Calculated properties

According to PET-MAD-S 1.6+D3(BJ) (machine-learned potential), CdBi₂S₄ in R3̄m, No. 166 has a bulk modulus of 43 GPa.

At the hybrid DFT (HSE06) level, TiCu₄Cd in F4̄3m, No. 216 shows a formation energy of -0.01 eV per atom.